{"formula": "tungsten molybdenum nitride W2MoN3", "sg": "#187", "xc": "DFT-PBE", "density of states within about 0.2 eV of the Fermi level [states/eV per atom]": 0.534}
{"formula": "zirconium silicate", "sg": "#216", "xc": "DFT-r2SCAN", "Poisson's ratio (Hill average)": 0.411, "longitudinal speed of sound in a polycrystal [km/s]": 7.976, "transverse speed of sound in a polycrystal [km/s]": 3.102, "elastic Debye temperature [K]": 366.4, "expt.": "ZrSiO4 (metamict zircon): transverse speed of sound 4.086 km/s (298 K, metamict, Hill average of single-crystal constants, ultrasonic pulse); ZrSiO4 (phase not stated): Poisson's ratio 0.25 (298 K); ZrSiO4 (zircon, I41/amd): Debye temperature 725 K (derived from elastic constants); ZrSiO4 (zircon, metamict): longitudinal speed of sound 8.308 km/s (single crystal, 298 K, metamict (radiation-damaged), Hill average from single-crystal elastic constants, ultrasonic pulse)"}
{"formula": "SnGe3Si2N8", "sg": "#6", "case": "+0.5% biaxial strain parallel to (001)", "xc": "DFT (LDA)", "calculated band gap [eV]": 2.42}
{"formula": "vanadium tantalum niobium oxide VTa2NbO8", "sg": "#35", "xc": "DFT (LDA)", "density of states within about 0.4 eV of the Fermi level [states/eV per atom]": 0.460, "spin polarisation near the Fermi level [%]": 23.18, "largest spin moment on one atom [μB]": 1.944}